Calculated properties

ωB97M-V/SMD//B3LYP-D4 run on transition state in the aqueous cleavage of the As-O bond of As(OH)2-OAs(OH)2 (a cluster model of the native oxide of a III-V compound of As) by H3PO4, 3 further explicit waters, etchant at 1 mol/L, direct path with no adduct; at this point: As-O forms and As-O breaks finished: Wiberg index of the scissile As–O bond to the leaving group = 0.39, IAO partial charge of the central As = 1.38 e, IAO partial charge of the leaving oxygen atom = -0.77 e, Wiberg bond order of the As–O bond being formed = 0.26